ordered Sn0.2Si0.8C in P3m1, No. 156, As replacing C (site 1 of 5), substitution level 1/20
functional: GFN1-xTB (tight binding)
computed maximum bandgap in the neighbourhood of the Fermi energy: 1.202 eV
computed energy gap between occupied and unoccupied states: 0.000 eV

ordered Ge1.5Si1.5N4 in C2, No. 5
functional: DFT-PBEsol
computed maximum bandgap in the neighbourhood of the Fermi energy: 2.941 eV
computed energy gap between occupied and unoccupied states: 2.941 eV